First-principles data

amorphous InGaZnO_x (In/Ga/Zn molar ratio 2/1/2), O atom (neighbours Zn at 1.90 Å (which has 3 O), In at 2.07 Å (5 O), In at 2.07 Å (4 O); 3.07 Å from the defect) at an O vacancy (charge +1; the missing O was bonded to 1 In and 3 Zn; nearest metals Zn at 1.6 Å, Zn at 1.9 Å, In at 2.5 Å, Zn at 3.2 Å and Zn at 3.5 Å) by LAK on r²SCAN geometries (remark: a learned potential made the glass; this form is never the stable one in HSE06) → spin-up minus spin-down s-electron count in the atomic PAW sphere 0.003 electrons, α minus β p-electron population in the atom's PAW sphere 0.033 electrons
one excess K atom in organosilicate low-k dielectric (SiCOH) with 1/4 of bridges as CH2, net charge +1, mean of the cells by r²SCAN+rVV10 on r²SCAN geometries (remark: not checked against measurements; the glass is a bond-switching model) → barrier to diffuse 10 Å from its lowest-energy site 0.99 eV